Calculated properties

reaction ScCp2Cl* → ScCp2* + Cl* on Al/Sc-terminated Al3Sc(111) precovered with 2.5 (Cp) per nm², lateral cell area: 2.03 nm² / rev-vdW-DF2 (remark: the surface itself rearranges) / Sc-Cl bond length in the transition state (breaking bond): 3.77 Å / magnitude of the imaginary frequency at the transition state in the rigid-slab approximation: 27 cm^-1 / net adsorbate charge at the transition state from Bader analysis: -0.36 e / zero-point vibrational energy correction to the forward reaction barrier: -0.01 eV